DFT results

Crystal & Space group & Functional & Remark & ΔHf [eV/atom] \\
\hline
ScZn3GaO6 & R3m & HSE & - & -2.14 \\
Ni2CaAs2 & P-3m1 & PET-OMat-S (machine-learned potential) & - & -0.59 \\
ScNaSeTe & I2_12_12_1 & rev-vdW-DF2 & doubtful: it includes the strain energy of another functional's geometry & -1.18 \\
V3HfC4 & Pm-3m & GGA-PBEsol & - & -0.50 \\